Computed values

## CdSnSb2 (space group R3m), (11-20) surface, 9.4 Å film
PBE results
EA: 4.43 eV

## CsSeO4 (space group #141), (001) surface, 3.6 Å film
PBEsol results
vacuum work function: 7.37 eV